Simulation summary

Calculations on Rb3BiF7 (Cm) with HSE06 yield a computed band gap of 1.41 eV. Calculations on Cs2LiNiCl6 (P-3m1) with HSE06 yield a computed band gap of 0.48 eV.